SiCl2SiCl3(ads) → SiCl3(ads) + SiCl2(ads) on mixed-terminated (Si/Ti) Ti5Si3(0001) by RPBE//rev-vdW-DF2 (remark: not checked against measurements; the program warned about an electronic state) → reaction energy (each species adsorbed separately) -1.55 eV
clean (001)-oriented C54 TiSi2 surface, C atom (bonded to 3 H and N) of intact adsorbed MeNH2, surface concentration Γ = 0.64 nm⁻² by r²SCAN ΔSCF on r²SCAN+rVV10 geometries (remark: its lab check passed, but had no case like this; the thin slab distorts; the surface is metastable, as it has a lower form) → core-level C 1s binding energy (from the Fermi level, calibrated to one measured line) 286.71 eV
monoclinic HfO2, Ti-on-Hf substitution next to a Ba-on-Hf substitution, charge -3, spin 1/2, about C1 symmetry, nucleus: Ti with 6 O at 1.83 to 2.24 Å, part of the defect and with the most spin by HSE (remark: transition-metal guests' couplings missed their lab check; much of the isotropic part may be the PAW potential's error; the orbital term is left out, and may be large) → principal ⁴⁷Ti hyperfine value (smallest in size) 26.7 MHz, principal ⁴⁷Ti hyperfine value (middle in size) 37.0 MHz, principal ⁴⁷Ti hyperfine value (largest in size) 84.8 MHz, core-polarization part of the isotropic ⁴⁷Ti hyperfine coupling 60.9 MHz
gas-phase formation of RhHCl2 and SiHCl3 from RhCl3 and SiH2Cl2 via ligand exchange by PBE0-D3(BJ)//ωB97X-D3(BJ) (remark: not checked against measurements; a ground state's spin is unsure) → reaction enthalpy at 298 K -119.7 kJ/mol
GaInO4Zn in R3m, No. 160, B-on-In substitution, charge state +3, 1 unpaired e⁻, B relaxed off-site, ordered model, free-carrier scattering excluded, N_d = 1×10²⁰ cm⁻³, averaged over directions by r²SCAN + T-matrix and Boltzmann transport (remark: this method missed its lab check on dopants that give free carriers; the defect's scattering is probably a little low; leaves out scattering by the defect's spin or reorientation; the real, disordered material conducts heat much less well; probably a little high, from the phonon mesh) → reduction of the lattice thermal conductivity at 300 K 39 %, added thermal resistivity at 300 K 26 m K/kW
glassy Nb2O5, reaction Nb-O + H2 → Nb-H + H-O of one molecule with one Nb-O bond, one representative site, d(Nb–O) = 1.89 Å, ∠Nb–O–Nb = 139°, attacked Nb bound to 7 O, leaving O to 2 Nb by r²SCAN on r²SCAN+rVV10 geometries (remark: barely checked against measurements; a learned potential made the glass; other bonds change too; probably about 0.2 eV too low, to judge by coupled cluster on molecules; the search is unsure in glasses with a metal; reducing the cations instead may be far more favourable; the attacked bond doesn't fully break) → transition-state energy (relative to the free gas and the empty glass) 2.01 eV, activation barrier (from the molecule's lowest state beside the bond) 1.86 eV
the reaction Al(CH3)2Cl* → Al(CH3)Cl* + CH3* on Al-terminated Al3Ta(110) precovered with 8.6 Cl per nm², 1.4 nm² cell by harmonic transition-state theory on r²SCAN+rVV10//rev-vdW-DF2 (remark: the same calculation in rev-vdW-DF2 missed its lab check on clean surfaces' barriers; the surface itself rearranges; an adsorbed state may be short-lived; the layer has a lower arrangement that the search missed; may include a further rebuilding of the surface; no saddle, and the path may rise further; may be too fast, as any rise to the separated fragments isn't counted; the reactant is unbound in this method, so this means little) → log10 of the forward rate constant in s⁻¹ (200 °C) 11.7, log10 of the forward rate constant in s⁻¹ (300 °C) 11.8, log10 of the forward rate constant in s⁻¹ (400 °C) 11.9
amorphous Ta2O5 with 4.7 OH per nm², surface O atom (bonded to 2 Ta; 1.9 Å below the adsorbate-free surface's top heavy atom) beside the adsorbed product of the step O-H* + O-AlMe(OiPr)* → (O)2Al(OiPr)* + CH4 (earlier: AlMe2(OiPr) monomer binds at O-H and loses Me as CH4), coverage 0.79 per nm² by r²SCAN+rVV10 (remark: one small patch, and a learned potential made the glass; the surface is metastable, as it has a lower form; the product may have lower forms) → shortest bond length O-Ta 1.90 Å, longest bond length O-Ta 2.00 Å
CMo2 in Pbcn, No. 60, F at an interstitial site, alternative low-energy configuration, F coordinated to 6 Mo and 5 C, 1.87 Å from the closest Mo site of the defect-free lattice by r²SCAN → Bader charge of F -0.83 e, Bader volume of F 8.0 Å³
wurtzite ZnO with Ca on 25% of the cation sites, (0001) film at +1% biaxial strain, one quasi-random Zn36Ca12O48 cell, uniform polarization reversal through the layered hexagonal structure by r²SCAN (remark: the same calculation in r2SCAN+rVV10 missed its lab check; real films switch at far lower fields) → intrinsic coercive field from the path's steepest slope (forward) 17.2 MV/cm, intrinsic coercive field from the path's steepest slope (backward) 17.1 MV/cm
polar Pca2₁ Hf0.5Zr0.5O2 with cation-site Al and anion-site Cl fractions of 6.25% and 3.12% respectively, zero external stress, random alloy modelled by one Hf15Zr15Al2O62Cl2 SQS by r²SCAN+rVV10 → volume per cation site 33.98 Å³, mean polar displacement of the anions from their fluorite sites 0.238 Å
ordered Hf0.5Zr0.5O2 in Pc, No. 7, Ta-on-Hf substitution next to a F-on-O substitution, polar orthorhombic, layer-by-layer Hf/Zr ordering on (001), defect charge -1, total spin 1/2, O site (nearest neighbors: 2 Hf + 2 Zr, avg. 2.19 Å), defect point group ≈ C1 by DD-PBE0 on HSE06 geometries (remark: this charge is never the stable one) → net spin on all the F atoms 0.01 electrons, net spin on all the Hf atoms 0.05 electrons, net spin on all the O atoms 0.27 electrons, net spin on all the Ta atoms 0.56 electrons, net spin on all the Zr atoms 0.12 electrons
amorphous oxide with a metal composition of In:Ga:Zn = 2:3:1, O atom (bonded to 2 In and 2 Ga at 1.94 to 2.37 Å), defect-free quenched configuration #8 by LAK on r²SCAN geometries (remark: such values missed their lab check; a learned potential made the glass) → quadrupole coupling C_Q of ¹⁷O 1.69 MHz
SiO2(0001) α-quartz surface bearing 9.7 F atoms per square nanometre, after each of 0.7 O atoms per square nanometre was swapped for 2 F atoms, reaction O(surface) + 2 HF(g) → 2 F(surface) + H2O(g), 1.44 nm² surface cell by HSE06//r²SCAN+rVV10 (remark: not checked against measurements) → mean reaction energy (from zero up to this coverage) -0.61 eV
HI* → H* + I* on F-precovered Rh(111) (11.9 F/nm²), surface cell area 1.01 nm² by r²SCAN+rVV10//rev-vdW-DF2 (remark: the same calculation in rev-vdW-DF2 missed its lab check on clean surfaces' barriers; no saddle, as the path falls straight to the products; the slab's lower magnetic state isn't used) → energy of the proposed path's top above the separately adsorbed products 0.63 eV
h-BN, N vacancy next to an Al-on-B substitution, at the measured lattice, charge +1, atom: Al with 3 N at 1.77 to 2.14 Å, part of the defect by r²SCAN (remark: the vacancy's electrons may be shared out unevenly) → Bader charge of Al (ground state) 2.30 e